Calculations on NbTaN$_2$Cl$_2$ (Pmmn) with r²SCAN+rVV10 yield a width of the transparency window above the lowest plasmon of 0.62 eV, a bandwidth of hyperbolic dispersion of 2.45 eV, a chroma in the L*a*b* color space of 17, a L* of 73, a CIELAB red–green component of -7 and a b* (yellowness/blueness) of 16. With r²SCAN+rVV10, we obtain for NaW2O2Br6 (Immm) a width of the transparency window above the lowest plasmon of 0.56 eV, a bandwidth of hyperbolic dispersion of 0.89 eV, a chroma in the L*a*b* color space of 9, a L* of 57, a CIELAB red–green component of 1 and a b* (yellowness/blueness) of -9. With r2SCAN, we obtain for NaSr3F6 (R-3m) a width of the transparency window above the lowest plasmon of 8.68 eV, a bandwidth of hyperbolic dispersion of 1.36 eV, a chroma in the L*a*b* color space of 24, a L* of 26, a CIELAB red–green component of 14 and a b* (yellowness/blueness) of -20. With r²SCAN+rVV10, we obtain for YSe$_2$S (Cmcm) a width of the transparency window above the lowest plasmon of 0.00 eV, a bandwidth of hyperbolic dispersion of 2.53 eV, a chroma in the L*a*b* color space of 18, a L* of 86, a CIELAB red–green component of -5 and a b* (yellowness/blueness) of 17. Calculations on KMoO3 (Pm-3m) with r2SCAN yield a width of the transparency window above the lowest plasmon of 1.18 eV, a bandwidth of hyperbolic dispersion of 0.00 eV, a chroma in the L*a*b* color space of 77, a L* of 53, a CIELAB red–green component of 68 and a b* (yellowness/blueness) of 35. With r²SCAN+rVV10, we obtain for Ta$_2$KS$_4$ (Pmm2) a width of the transparency window above the lowest plasmon of 1.06 eV, a bandwidth of hyperbolic dispersion of 0.70 eV, a chroma in the L*a*b* color space of 6, a L* of 58, a CIELAB red–green component of 3 and a b* (yellowness/blueness) of -6. With r2SCAN, we obtain for IrO$_3$ (Cmcm) a width of the transparency window above the lowest plasmon of 0.00 eV, a bandwidth of hyperbolic dispersion of 1.48 eV, a chroma in the L*a*b* color space of 7, a L* of 69, a CIELAB red–green component of 4 and a b* (yellowness/blueness) of -6. With r²SCAN+rVV10, we obtain for CaPtN (P-6m2) a width of the transparency window above the lowest plasmon of 0.27 eV, a bandwidth of hyperbolic dispersion of 3.14 eV, a chroma in the L*a*b* color space of 1, a L* of 74, a CIELAB red–green component of 0.00 and a b* (yellowness/blueness) of -1. Calculations on Mo$_3$BaN$_6$ (P6$_3$22) with r2SCAN yield a width of the transparency window above the lowest plasmon of 0.14 eV, a bandwidth of hyperbolic dispersion of 0.05 eV, a chroma in the L*a*b* color space of 7, a L* of 55, a CIELAB red–green component of 0.00 and a b* (yellowness/blueness) of -7. Calculations on TlBaO3 (Imma) with r2SCAN yield a width of the transparency window above the lowest plasmon of 0.00 eV, a bandwidth of hyperbolic dispersion of 0.00 eV, a chroma in the L*a*b* color space of 50, a L* of 69, a CIELAB red–green component of 0.00 and a b* (yellowness/blueness) of 50. Calculations on Li$_5$H$_3$ (P$\bar{3}$m1) with r2SCAN yield a width of the transparency window above the lowest plasmon of 2.28 eV, a bandwidth of hyperbolic dispersion of 1.13 eV, a chroma in the L*a*b* color space of 35, a L* of 81, a CIELAB red–green component of 6 and a b* (yellowness/blueness) of 34. Calculations on RuBr$_2$F (Immm) with r2SCAN yield a width of the transparency window above the lowest plasmon of 1.04 eV, a bandwidth of hyperbolic dispersion of 0.77 eV, a chroma in the L*a*b* color space of 4, a L* of 53, a CIELAB red–green component of -2 and a b* (yellowness/blueness) of 3. Calculations on BaSb$_2$Po$_5$ (P4/mmm) with r2SCAN yield a width of the transparency window above the lowest plasmon of 0.00 eV, a bandwidth of hyperbolic dispersion of 0.00 eV, a chroma in the L*a*b* color space of 3, a L* of 97, a CIELAB red–green component of 0.00 and a b* (yellowness/blueness) of 3. Calculations on Ga$_2$RuLi (Fm$\bar{3}$m) with r2SCAN yield a width of the transparency window above the lowest plasmon of 0.00 eV, a bandwidth of hyperbolic dispersion of 0.00 eV, a chroma in the L*a*b* color space of 2, a L* of 82, a CIELAB red–green component of 0.00 and a b* (yellowness/blueness) of 2. With r²SCAN+rVV10, we obtain for Cu$_2$NaS$_2$ (P$\bar{3}$m1) a width of the transparency window above the lowest plasmon of 0.18 eV, a bandwidth of hyperbolic dispersion of 0.55 eV, a chroma in the L*a*b* color space of 2, a CIELAB red–green component of 2, a b* (yellowness/blueness) of 0.00 and a minimum plasma energy over polarizations of 1.57 eV. With r²SCAN+rVV10, we obtain for ZrPbCl$_2$ (P$\bar{3}$m1) a width of the transparency window above the lowest plasmon of 0.00 eV, a bandwidth of hyperbolic dispersion of 0.96 eV, a chroma in the L*a*b* color space of 13, a L* of 71, a CIELAB red–green component of -3 and a b* (yellowness/blueness) of -13. Calculations on CaGeN (P4/nmm) with r²SCAN+rVV10 yield a width of the transparency window above the lowest plasmon of 0.00 eV, a bandwidth of hyperbolic dispersion of 2.04 eV, a chroma in the L*a*b* color space of 20, a L* of 81, a CIELAB red–green component of -3 and a b* (yellowness/blueness) of 20. With r²SCAN+rVV10, we obtain for AgSrO$_2$ (P4/mmm) a width of the transparency window above the lowest plasmon of 0.00 eV, a bandwidth of hyperbolic dispersion of 1.75 eV, a chroma in the L*a*b* color space of 36, a L* of 59, a CIELAB red–green component of 28 and a b* (yellowness/blueness) of 22. With r2SCAN, we obtain for PtAsS (P$\bar{6}$m2) a width of the transparency window above the lowest plasmon of 0.00 eV, a bandwidth of hyperbolic dispersion of 0.05 eV, a chroma in the L*a*b* color space of 8, a L* of 61, a CIELAB red–green component of 7 and a b* (yellowness/blueness) of -4. With r2SCAN, we obtain for MgLiGe (F$\bar{4}$3m) a width of the transparency window above the lowest plasmon of 0.00 eV, a bandwidth of hyperbolic dispersion of 0.00 eV, a chroma in the L*a*b* color space of 49, a L* of 59, a CIELAB red–green component of 41 and a b* (yellowness/blueness) of 28. Calculations on Sn$_2$Li$_5$Na (I4$_1$/amd) with r2SCAN yield a width of the transparency window above the lowest plasmon of 0.63 eV, a bandwidth of hyperbolic dispersion of 0.00 eV, a chroma in the L*a*b* color space of 55, a L* of 42, a CIELAB red–green component of 44 and a b* (yellowness/blueness) of -34. With r2SCAN, we obtain for Hf4CN3 (Pm-3m) a width of the transparency window above the lowest plasmon of 0.00 eV, a bandwidth of hyperbolic dispersion of 0.00 eV, a chroma in the L*a*b* color space of 35, a L* of 92, a CIELAB red–green component of -10 and a b* (yellowness/blueness) of 33. Calculations on MgNa$_2$CsP (P4/nmm) with r²SCAN+rVV10 yield a width of the transparency window above the lowest plasmon of 0.00 eV, a bandwidth of hyperbolic dispersion of 0.49 eV, a chroma in the L*a*b* color space of 41, a L* of 62, a CIELAB red–green component of -4 and a b* (yellowness/blueness) of 40. Calculations on Cu$_2$TeI (P4mm) with r²SCAN+rVV10 yield a width of the transparency window above the lowest plasmon of 0.00 eV, a bandwidth of hyperbolic dispersion of 0.88 eV, a chroma in the L*a*b* color space of 21, a L* of 45, a CIELAB red–green component of 20 and a b* (yellowness/blueness) of -5. With r2SCAN, we obtain for SrBi7 (Pm-3m) a width of the transparency window above the lowest plasmon of 0.00 eV, a bandwidth of hyperbolic dispersion of 0.00 eV, a chroma in the L*a*b* color space of 3, a L* of 98, a CIELAB red–green component of -1 and a b* (yellowness/blueness) of 3. With r²SCAN+rVV10, we obtain for Bi$_7$PdNa$_8$Sb$_2$ (P4/mmm) a width of the transparency window above the lowest plasmon of 0.00 eV, a bandwidth of hyperbolic dispersion of 1.18 eV, a chroma in the L*a*b* color space of 3, a L* of 85, a CIELAB red–green component of 0.00 and a b* (yellowness/blueness) of 3. With r2SCAN, we obtain for ThPt2 (I4/mmm) a width of the transparency window above the lowest plasmon of 0.00 eV, a bandwidth of hyperbolic dispersion of 0.00 eV, a chroma in the L*a*b* color space of 4, a L* of 77, a CIELAB red–green component of 1 and a b* (yellowness/blueness) of 4. With r2SCAN, we obtain for ScCaO$_2$ (I4$_1$/amd) a width of the transparency window above the lowest plasmon of 2.96 eV, a bandwidth of hyperbolic dispersion of 0.00 eV, a chroma in the L*a*b* color space of 65, a L* of 88, a CIELAB red–green component of -8 and a b* (yellowness/blueness) of 64. Calculations on WOCl$_2$ (C2/m) with r²SCAN+rVV10 yield a width of the transparency window above the lowest plasmon of 1.04 eV, a bandwidth of hyperbolic dispersion of 1.26 eV, a chroma in the L*a*b* color space of 26, a L* of 67, a CIELAB red–green component of -7 and a b* (yellowness/blueness) of 25. With r2SCAN, we obtain for K2Ag3Cl (P321) a width of the transparency window above the lowest plasmon of 0.00 eV, a bandwidth of hyperbolic dispersion of 1.45 eV, a chroma in the L*a*b* color space of 8, a L* of 85, a CIELAB red–green component of -1 and a b* (yellowness/blueness) of 8. With r2SCAN, we obtain for InPd$_3$Mg$_3$Sb$_2$ (P3m1) a width of the transparency window above the lowest plasmon of 0.00 eV, a bandwidth of hyperbolic dispersion of 0.00 eV, a chroma in the L*a*b* color space of 48, a L* of 81, a CIELAB red–green component of 6 and a b* (yellowness/blueness) of 48. Calculations on BaMgBiAs (I4/mmm) with r²SCAN+rVV10 yield a width of the transparency window above the lowest plasmon of 0.00 eV, a bandwidth of hyperbolic dispersion of 1.47 eV, a chroma in the L*a*b* color space of 8, a L* of 54, a CIELAB red–green component of 1 and a b* (yellowness/blueness) of -8.